Computed values

formula; symmetry; system; functional; remark; result; experiment
N₅Ti₆; C2/m; -; BEEF-vdW; -; density of states N(E) averaged over approximately E_F ± 0.4 eV 0.431 states/eV per atom; -
alpha-O₂Te; P4₁2₁2; substitutional Zr impurity at the Te site (Zr_Te), 1 in every 8 substituted; MS1; -; "theoretical width of the largest electronic gap close to E_F 2.966 eV; theoretical E_LUMO − E_HOMO 2.966 eV"; undoped O2Te (α, P41212): optical gap = 3.75 eV
Cl₆LiRbTe; P312; (11-20) surface plane, 6.6 Å thin film; HSE; -; EA 4.5 eV; -
CGe₃Si₃Sn; Pmm2; substitutional P impurity at the C site (P_C), 1 in every 4 substituted; DFT-LDA; doubtful: it includes the strain energy of another functional's geometry; substitutional energy -2.0 eV; -
Br₂Cl₂MgRb₂; I4/mmm; -; TASK; -; theoretical E_gap 7.2 eV; -
EuMg₂Sb₂; P-3m1; substitutional As impurity at the Sb site (As_Sb), dopant: As, 25%; GGA-PBEsol; -; "density of states N(E) averaged over approximately E_F ± 0.4 eV 1.386 states/eV per atom; spin polarisation in the vicinity of the Fermi level 96.96 %; cell spin magnetic moment 14 Bohr magnetons; largest local magnetic moment (spin contribution) 6.862 Bohr magnetons"; -
Co₃Nb₂Sn; P6₃/mmc; -; DFT-LDA; -; density of states N(E) averaged over approximately E_F ± 0.4 eV 1.391 states/eV per atom; -
Al₂Ga₃P₄Sb; Imm2; (010) surface plane, 7.9 Å thin film; r²SCAN; -; specific surface energy 0.8 J/m²; -
BaPtSi3; I4mm; Pd substituting for Pt, 1 in 5; r²SCAN; -; density of states N(E) averaged over approximately E_F ± 0.4 eV 0.313 states/eV per atom; -
AlPtRuZn; F-43m; (110) surface plane, 4.2 Å thin film; HSE; -; density of states N(E) averaged over approximately E_F ± 0.2 eV 0.503 states/eV per atom; -
Rh₂YZn₂; P4/mbm; (100) surface plane, 7.2 Å thin film; HSE12; doubtful: it includes the strain energy of another functional's geometry; specific surface energy 1.7 J/m²; -
TiFeP; P-62m; -; DFT-LDA; -; density of states N(E) averaged over approximately E_F ± 0.4 eV 0.778 states/eV per atom; -
kesterite Cu₂Se₄SnZn; I-4; substitutional Pd impurity at the Sn site (Pd_Sn), 1 in every 4 substituted; DFT-LDA; -; theoretical E_LUMO − E_HOMO 0.000 eV; -
Ge₄Ir; P3₁21; substitutional Mg impurity at the Ir site (Mg_Ir), 1 in every 6 substituted; HSE; -; density of states N(E) averaged over approximately E_F ± 0.4 eV 0.234 states/eV per atom; -
Hf₂S₅Se₃Ti₂; Pm; neutral Cu in an interstitial position (Cuᵢ), 24-atom simulation cell; r2SCAN+D3(BJ); -; greatest distance moved by any host atom 0.195 Å; -
CN₂Na₂; C2/m; (100) surface plane, 11.8 Å thin film; sX-LDA; -; E_vac − E_VBM 4.7 eV; -
CuGa₂Te₄; I-42m; (101) surface plane, 5.2 Å thin film; GGA-PBEsol; -; electron work function 5.2 eV; -
Al₂In₄P₅Sb; P1; neutral interstitial Sb (Sbᵢ), 48-atom supercell, referenced to the pure elements; r²SCAN; doubtful; defect formation enthalpy ΔH_f 4.2 eV; -
NbS₅Te₃W₃; P3m1; substitutional N impurity at the S site (N_S) (site 3 of 5), 1 in every 15 substituted; PET-OMat-S (machine-learned potential); doubtful: it includes the strain energy of another functional's geometry; substitutional energy 1.9 eV; -
Ca₄ScTe₈Y₃; R-3m; neutral Ca-on-Te antisite (Ca_Te) (next to 3 Ca, 1 Sc and 2 Y), 32-atom simulation cell; HSE; -; density of states N(E) averaged over approximately E_F ± 0.4 eV 0.393 states/eV per atom; -
CFe₂; Pbcm; (010) surface plane, 9.7 Å thin film; PBEsol+DMFT; -; "highest long-lived on-site d-electron moment in the paramagnetic (PM) phase 2.557 Bohr magnetons; largest instantaneous d-electron local moment 2.788 Bohr magnetons"; -
Al₄C₅Zr₂; R-3m; substitutional Cl impurity at the C site (Cl_C) (next to 3 Al and 3 Zr), 1 in every 20 substituted; AM05; doubtful: it includes the strain energy of another functional's geometry; substitutional energy -0.2 eV; -
HfTi₃Zn₄; P4/mmm; neutral Hf-on-Ti antisite (Hf_Ti) (site 1 of 2), 32-atom supercell, referenced to the pure elements; GGA-PBEsol; -; defect formation enthalpy ΔH_f 0.1 eV; -
In6GaSb7; P1; neutral O interstitial, 28-atom cell; AM05; -; theoretical E_LUMO − E_HOMO 0.000 eV; -